DFT results

hexagonal Re3N (space group P-6m2, #187), (10-11) top surface, current in that plane and perpendicular to [-12-10], single crystal with fully diffuse surfaces by r²SCAN + a Boltzmann size-effect model (remark: not checked against measurements; its bulk resistivity comes from a calculation that missed its lab check) → resistivity of a 5 nm wide square wire at 295 K 21.2 uOhm cm, resistivity of a 10 nm wide square wire at 295 K 16.2 uOhm cm, resistivity of a 20 nm wide square wire at 295 K 13.7 uOhm cm
reaction [Pd(H2O)4]²⁺ + C2H7NO ⇌ [Pd(C2H7NO)(H2O)2]²⁺ + 2 H2O in aqueous solution, ligand, in any protonation state: ethanolamine by ωB97M-V/SMD//B3LYP-D4 with 12 explicit outer waters plus a DLPNO-CCSD(T) correction found without them (remark: the same calculation in ωB97M-V/SMD missed its lab check; the method's mean absolute error on like measurements is 2.3 log units; a structure keeps a stray imaginary mode) → log K for binding at 25 °C 12.9
bare Si(100), with buckled dimers (p(2×2)), I atom (bonded to Si of the surface) of reacted SiH2I2 (split into H2ISi (on Si) and I (on Si)), coverage 0.85 per nm² by PBEsol ΔSCF on r²SCAN+rVV10 geometries (remark: its lab check passed, but had no case like this; other products may be lower) → I 3d5/2 binding energy (referenced to the vacuum level of the adsorbate-free surface, calibrated to one measured line) 624.65 eV
aluminum on the gallium site with added hydrogen near the interface of a-Al2O3 on a-InGaZnO4, 6.3 Å into the amorphous InGaZnO4 from interface 1 by HSE06 (remark: one site in one model; includes a wider rearrangement of the stack; not checked against measurements) → energy to release H to an interstitial site 4.7 Å into amorphous InGaZnO4, Fermi level at the VBM of amorphous InGaZnO4 -0.03 eV, H dissociation energy to interstitial H 4.7 Å into a-InGaZnO4, EF at mid-gap of a-InGaZnO4 -0.03 eV, Eb(H) referenced to H interstitial 4.7 Å inside a-InGaZnO4, bound > 0, EF = EC of a-InGaZnO4 -0.03 eV
fcc Cu(111) / one sheet of 2H-TaS2 / fcc Cu(111) junction, listed from the bottom up, matched at 12:7:12 surface cells, strained by up to 0.4%, each crystal's close-packed rows turned from the last one's by 11° then 11°, the two leads aligned, taking the sheet's zigzag rows by r²SCAN + Landauer transport (remark: this method missed its lab check on sharp joins of pure metals; an idealized interface) → area-normalized resistance 7.70 fΩ m², 1 − T̄ (T̄ = mean electron transmission probability) 89.6 %, specific Landauer conductance (per unit area) 0.1164 ×10¹⁵ S/m²
Mg lattice-matched in-plane to an Hf(0001) substrate, 1 monolayer by r²SCAN+rVV10 (remark: the slab's magnetism may be an artefact) → Φ 4.33 eV, shortest distance between the first layer and substrate Hf atoms 3.23 Å, surface-layer spin moment per atom, magnitude, from Hirshfeld analysis 0.00 μ_B
clean Cu(111), reaction phenol → OPh* + H* (by O-H scission), 0.88 nm² cell by r²SCAN+rVV10 (remark: not checked against measurements) → reaction energy with the products still adsorbed, referenced to the separated reactants -1.12 eV
the gas-phase reaction RuO4 + Si(OH)2(OSiH3)2 → RuO3(OSi(OH)(OSiH3)2)(OH), second reactant: a molecular model of a geminal silanol; surface modeled: silica by ωB97X-D3(BJ) (remark: a species has a lower, rearranged form) → H···O distance for the cleaved bond in the product 1.86 Å, Mayer bond order between the formerly bonded H and O atoms in the product 0.02, length of the newly formed Ru–O bond in the product 1.97 Å, Mayer bond index for the Ru-O bond formed in the product 0.73, length of the newly formed H–O bond in the product 0.98 Å, Mayer bond index for the H-O bond formed in the product 0.93
Sc-doped wurtzite GaN with Sc on 66.7% of cation sites, stress-free, one quasi-random Sc32Ga16N48 cell by HSE06 on r²SCAN+rVV10 geometries (remark: this method missed its lab check) → theoretical E_gap (counting any defect levels) 2.50 eV
clean Mo(110), ordered monolayer of the carboxylic acid C11H5F17O2 (R-COOH → RCOO* + ½ H2, R = 1H,1H,2H,2H-perfluorodecyl), 2.38 molecules per nm², 1 per cell by rev-vdW-DF2 (remark: a carboxylate has bent over, and binds through its carbon too) → number of gauche defects in the tails 0 per cell, mean number of adsorbate–substrate bonds 6 per molecule, average O(molecule)–Mo(surface) bond distance 2.17 Å, average C(molecule)–Mo(surface) bond distance 2.49 Å
low-density a-InGaZnO4 model with ρ = 5.24 g·cm⁻³, Ga atom (bonded to 4 O; 3.61 Å from the defect) at an O vacancy (charge 0; the missing O was bonded to 1 Ga and 2 Zn; nearest metals Zn at 1.4 Å, Zn at 1.6 Å, Ga at 1.6 Å, Zn at 3.5 Å and Ga at 3.6 Å) by r2SCAN (remark: not checked against measurements; a learned potential made the glass; with the core hole its sign may differ) → initial-state Ga 1s binding energy relative to the average for gallium in the defect-free film -0.12 eV, change in the atom's initial-state Ga 1s binding energy on introducing the defect 0.05 eV
gas-phase reaction Ru(cod)(CO)3 → Ru(CO)3 + cod, cod: 1,5-cyclooctadiene by ωB97M(2)//PBE0-D3(BJ) (remark: not checked against measurements) → ΔH_rxn at 298 K 277.0 kJ mol⁻¹
amorphous ternary oxide containing indium and gallium in a mole ratio of 1 to 1, O atom (bonded to 1 In and 3 Ga; 2.54 Å from the defect) at an O vacancy holding one H (charge -1; as H on metal; the missing O was bonded to 3 In and 1 Ga; nearest metals Ga at 1.7 Å, In at 1.8 Å, In at 2.5 Å, Ga at 3.6 Å and Ga at 3.7 Å) by HSE06 on r²SCAN geometries (remark: such values missed their lab check; a learned potential made the glass; metals trap two of the electrons, and in HSE06 such forms are almost never as stable as charge +1) → ¹⁷O quadrupole coupling C_Q (eQV_zz/h) -3.53 MHz
polar orthorhombic HfO2 (space group Pca2₁), (101) film at +3% biaxial strain by HSE06 on r²SCAN+rVV10 geometries (remark: not checked against measurements) → theoretical E_gap 6.02 eV
the reaction PF2* → PF* + F* on Al/Rh-terminated RhAl(110) by r²SCAN+rVV10//rev-vdW-DF2 (remark: the same calculation in rev-vdW-DF2 missed its lab check; the saddle has no imaginary mode on a rigid slab) → activation energy (Ea) relative to the adsorbed reactant state 0.40 eV
gaseous Mo(EtCp)(CO)2(NO), name: dicarbonyl(ethylcyclopentadienyl)(nitrosyl)molybdenum by ωB97X-D3(BJ) → ZPVE 4.566 eV
clean RuAl(110) surface, C atom (in C2H5Ga; bonded to 3 H and C) of reacted GaEt3 (split into C2H5Ga (on Al and Ru) and 2 × C2H5 (on Ru)), coverage 1.00 per nm² by r²SCAN ΔSCF on r²SCAN+rVV10 geometries (remark: not checked against measurements; other products may be lower) → initial-state part of the C 1s shift (relative to C bonded to 3 H and C in gaseous GaEt3, after adding the adsorbate-free surface's work function) 1.11 eV
orthorhombic BaAg (space group Pnma, #62), r2SCAN structure, axes b < c < a by PBEsol → specific Sharvin conductance, (001) plane 0.250 ×10¹⁵ S/m², specific Sharvin conductance, (100) plane 0.242 ×10¹⁵ S/m², specific Sharvin conductance, (010) plane 0.287 ×10¹⁵ S/m², specific Sharvin conductance, (110) plane 0.288 ×10¹⁵ S/m², specific Sharvin conductance, (101) plane 0.255 ×10¹⁵ S/m², specific Sharvin conductance, (011) plane 0.284 ×10¹⁵ S/m²
gas-phase DEA channel HfCl2(OH) + e⁻ → HfCl2⁻ + OH by CCSD(T)//ωB97X-D3(BJ) (remark: not checked against measurements) → Eth (thermochemical, 0 K) 4.31 eV
tetragonal Ca5Au3 (space group I4/mcm, #140), r2SCAN structure by HSE06 → specific Sharvin conductance, (001) plane 0.300 ×10¹⁵ S/m², specific Sharvin conductance, (100) plane 0.320 ×10¹⁵ S/m², specific Sharvin conductance, (110) plane 0.328 ×10¹⁵ S/m², specific Sharvin conductance, (101) plane 0.323 ×10¹⁵ S/m², specific Sharvin conductance, (111) plane 0.330 ×10¹⁵ S/m²
an O vacancy near the interface of Al2O3 on Si(001), 0.2 Å into the amorphous Al2O3 from interface 1, the upper (001) face of Si against Al2O3, at a site bonded to 1 Al + 2 Si by HISS (remark: one site in one model; shallow levels aren't counted) → stable charge state throughout the Si band gap 0.00 e
vacant O site in amorphous In–Ga–Zn oxide (In:Ga:Zn = 4:2:3), 168-atom sample no. 6 by r²SCAN + transition-state theory (remark: a learned potential made the glass; not checked against measurements; corrected for the glass's own relaxation) → log10 D_eff [cm²/s] (T = 100 °C, EF = CBM, trapping at q = 0) -19.9, log10 D_eff [cm²/s] (T = 200 °C, EF = CBM, trapping at q = 0) -16.1, log10 D_eff [cm²/s] (T = 300 °C, EF = CBM, trapping at q = 0) -13.6, log10 D_eff [cm²/s] (T = 400 °C, EF = CBM, trapping at q = 0) -11.9
In-Ga-Zn oxide (amorphous, 5:1:3 metal atomic ratio), O atom (bonded to 3 In and 1 Zn; 3.36 Å from the defect) at interstitial H (charge -1; as H on metal; nearest metals In at 1.8 Å, In at 2.3 Å, In at 2.4 Å, Zn at 2.7 Å and In at 3.4 Å) by HSE06 on r²SCAN geometries (remark: such values missed their lab check; a learned potential made the glass; usually not the lowest form at this charge; includes a lasting rearrangement of the glass) → ¹⁷O quadrupole coupling C_Q (eQV_zz/h) 2.79 MHz
In-Ga-Zn oxide (amorphous, 2:1:1 metal atomic ratio), O atom (bonded to 3 In and 1 Ga; to 2 In and 1 Ga without the defect; 2.71 Å from the defect) at interstitial H (charge -1; as a hydroxyl; nearest metals Ga at 2.5 Å, Ga at 2.6 Å, In at 2.7 Å, In at 2.7 Å and In at 2.8 Å) by LAK on r²SCAN geometries (remark: such values missed their lab check; a learned potential made the glass; metals trap two of the electrons, and in HSE06 such forms are almost never as stable as charge +1; includes a lasting rearrangement of the glass) → ¹⁷O quadrupole coupling C_Q (eQV_zz/h) -2.19 MHz